Simulation summary

compound	symmetry	case	functional	remark	result
the gas-phase abstraction Al(CH3)2Cl + NH2 → Al(CH2)(CH3)Cl + NH3	-	-	r2SCAN-D4//ωB97X-D3(BJ)	-	heat of reaction ΔH at 298 K -33.2 kJ/mol
Ni2Si	Pnma	Sc on Si's site, rich limits set by the pure elements or spontaneous vacancies, ignoring other compounds	optB86b-vdW on r2SCAN geometries	not checked against measurements	defect formation energy of dissolved Sc, Ni-rich chemical potentials, bulk Sc reference -1.17 eV; defect formation energy of dissolved Sc, Si-rich chemical potentials, bulk Sc reference 0.44 eV
gas-phase protonolysis of the Rh–Cp bond in CpRh(CO)2 by PH$_{3}$, giving Rh(PH$_{2}$)(CO)$_{2}$ + CpH	-	-	transition-state theory with Eckart tunneling on ωB97M-V//ωB97X-D3(BJ)	this method missed its lab check on rates	log10 of the per-collision reaction probability at 100 °C in the high-pressure limit -19.8; log10 of the per-collision reaction probability at 200 °C in the high-pressure limit -16.6; log10 of the per-collision reaction probability at 300 °C in the high-pressure limit -14.5; log10 of the per-collision reaction probability at 400 °C in the high-pressure limit -13.0
θ-aluminium oxide	-	$\mathrm{V_{O}}$ center, on O bonded to 3 Al at 1.79 Å on average, magnetization 1 μB per cell at charge +1 and 0 μB per cell at charge 0, not the lowest-energy form at charge +1	r2SCAN meta-GGA	one charge is never the lowest (negative U); such values missed their lab check	Franck–Condon relaxation energy in charge state +1 after a vertical transition from charge state 0 1.46 eV; mean number of phonons emitted (Huang–Rhys factor) on relaxing in charge state +1 from the charge 0 geometry 27; effective phonon frequency ħΩ for charge state +1 in the +1/0 configuration coordinate diagram 46 meV; Franck–Condon relaxation energy in charge state 0 after a vertical transition from charge state +1 1.54 eV; mean number of phonons emitted (Huang–Rhys factor) on relaxing in charge state 0 from the charge +1 geometry 26; effective phonon frequency ħΩ for charge state 0 in the +1/0 configuration coordinate diagram 51 meV
monoclinic (P21/c) Hf0.5Zr0.5O2 with Mg on 6.25% of the cation sites and compensating vacancies on 3.12% of the O sites	-	clamped to the polar phase's (111) plane at +2% biaxial strain, in its own lowest orientation, one quasi-random Hf15Zr15Mg2O62 cell	DFT-LDA	not checked against measurements	energy above the polar Pca2_1 film 1.3 meV per formula unit
inward diffusion of H at the Si-terminated TaSi2(10-12) surface	-	the most weakly bound atom of an adsorbed layer of 9.8 H atoms/nm² (10 per cell), with the others left on the surface, from its most stable site on the surface to that up to 2.15 Å deep	r2SCAN+rVV10 on rescaled rev-vdW-DF2 geometries	not checked against measurements; metastable, as a structure with another adatom moved lies lower	overall barrier height excluding zero-point energy 1.29 eV
bare Ge(100), with buckled dimers (p(2×2))	-	band of the skeletal bend at Ge bonded to three Ge and N (mixed with the motion of the slab's own bonds; torsion of CH3 bonded to N; one mode per cell) at the reacting site after the step SiMe3(NMe2) → SiMe3* + NMe2*, 1.3 nm² cell	rev-vdW-DF2	the product may have lower forms	harmonic wavenumber 289 1/cm
SiO2 on Si(110)	-	Si dangling bond (backed by three Si, a centre of the Pb family) near the interface, 0.9 Å into the Si from interface 1, total charge 0, reaction: Si• + H2 → Si-H + H	RPBE	one path at one site in one model; the same calculation in HSE06 missed its lab check	reaction energy ΔE$_{r}$ with non-interacting reactants and non-interacting products 1.30 eV